Within r²SCAN, Ba2NiCu3Si2 (P3m1, trigonal) is found to have a L* of 77, a CIELAB a* (+ red, − green) of -2, a yellowness (b*) of 18 and a colour coordinate C* (CIELAB) of 18.
Within r²SCAN+rVV10, Y6AsTe3S2 (C2/m, monoclinic) is found to have an Im ε_inter at ħω = 3 eV of 4.2 and an Im ε_inter at ħω = 5 eV of 8.1.
Within r²SCAN+rVV10, KScTeSe (R3m, rhombohedral) is found to have a m*_DOS (electrons) of 2.0 mₑ, an electron effective density of states (Nc) at 300 K of 7.3e+19 per cm³, an energy offset of the second conduction band from the first of 1.18 eV, an effective hole mass of 0.50 mₑ, a mdh* of 1.1 mₑ and an effective density of states in the valence band at 300 K of 2.9e+19 per cm³.
Within r²SCAN, Cs2CaP2O6 (R-3m, rhombohedral) is found to have a V/N of 16 Å³ per atom.